Calculated properties

Compound & Symmetry & Case & Functional & Remark & Isotropic hyperfine parameter a for ²⁷Al [MHz] & ²⁷Al dipolar hyperfine coupling b (A$_∥$ = a$_{iso}$ + 2b) [MHz] \\
\hline
wurtzite AlN & P63mc & Os on Al's site, charge -2, spin 3/2, about C3v symmetry, nucleus: Al with 4 N at 1.83 to 1.91 Å, 3.36 Å from the atom with the most spin, mean of 3 alike & PBEsol on HSE06 geometries & the isotropic part lacks core polarization & 6.41 & 0.50 \\
alpha-Al$_2$O$_3$ & R-3c, no. 167 & zirconium–zinc complex (ZrAl–ZnAl), charge +1, spin 1/2, about C1 symmetry, nucleus: Al with 6 O at 1.85 to 1.96 Å, 1.93 Å from the atom with the most spin & HSE & the isotropic part lacks core polarization & -14.6 & 0.87 \\
monoclinic HfO$_2$ & P2$_1$/c, no. 14 & indium–aluminum complex (InHf–AlHf), charge -1, spin 1/2, about C1 symmetry, nucleus: Al with 6 O at 1.84 to 2.18 Å, part of the defect, 1.87 Å from the atom with the most spin & r2SCAN on HSE06 geometries & this charge is never the stable one; the isotropic part lacks core polarization & -14.3 & 0.81 \\